First-principles data

Crystal & Symmetry & System & Functional & Remark & Result \\
\hline
Cd$_{2}$PbSeTe$_{2}$ & P3m1 & under an applied pressure of 2 GPa & GGA-PBEsol & - & volume 33.7 Å³/atom \\
Zn$_{4}$BeMgS$_{6}$ & Cm & uniaxial [100] strain of +2% & HSE & - & volume 19.5 Å³/atom \\
C$_{4}$H$_{12}$Ge & Pnma & - & r²SCAN+D3(BJ) & - & density 1.385 g/cm³; mean distance to the nearest neighbour 1.140 Å; lattice constant a 12.89 Å; lattice constant b 7.956 Å; lattice constant c 6.205 Å; mean distance from the Ge site to its 4 nearest neighbours 1.952 Å \\
CuMnSc$_{2}$C & P4/mmm & - & GGA-PBEsol & not the ground state & bulk modulus 112 GPa \\